Computed values

- wurtzite GaN, cobalt interstitial defect, charge +2, spin 3/2, about C3v symmetry, nucleus: Ga with 4 N at 1.90 to 2.02 Å and 1 Co at 2.58 Å, 2.58 Å from the atom with the most spin, mean of 3 alike: PBEsol on HSE06 geometries (remark: the isotropic part lacks core polarization) A_iso(⁶⁹Ga) -5.53 MHz, dipolar hyperfine coupling T(⁶⁹Ga) (A∥ = A_iso + 2T) 0.59 MHz